Simulation summary

Formula	Space group	System	Functional	Remark	Result
CaPtN	P42/mmc	+4.5% biaxial strain in the (110) plane	optB88-vdW	-	density of states within about 0.2 eV of the Fermi energy 0.309 states/eV per atom; strain energy per atom 20.63 meV per atom; average in-plane stress (tensile positive) 4.148 GPa
CaAg4P2	Cmmm	-0.8% biaxial strain in the (001) plane	GGA-PBEsol	-	density of states within about 0.2 eV of the Fermi energy 0.242 states/eV per atom; strain energy per atom 1.012 meV per atom; average in-plane stress (tensile positive) -1.181 GPa
Ag2CdVTe4	I-42m, No. 121	-1% uniaxial deformation along [001]	HISS	doubtful: it relaxed to a cell whose proportions differ from the given one's by over 8%	density of states within about 0.2 eV of the Fermi energy 0.258 states/eV per atom; spin polarisation near the Fermi level 78.20 %; maximum atom-resolved spin moment 2.090 μ_B; strain energy per atom 0.264 meV per atom; uniaxial stress (+ tensile, − compressive) -0.231 GPa
NiAg7	Fm-3m, No. 225	-	MN12-SX	-	density of states within about 0.2 eV of the Fermi energy 0.212 states/eV per atom